orthorhombic Cd2GeO8PbZn2 in Pmm2 was studied in PBE (remark: doubtful: the cell and its end members may not have kept one structure), where its energy of mixing from CdZnPbO4 and CdZnGeO4 in the Pmma structure equals 17.33 meV/atom.